Computed values

1. SrMg2As2 in P-3m1, (10-11) surface, 6.8 Å film: DFT-r2SCAN E_vac − E_CBM 2.0 eV
2. Co4TaTi3Si4 in Pmm2: DFT-PBEsol DOS within ~0.4 eV of EF 0.837 states/eV per atom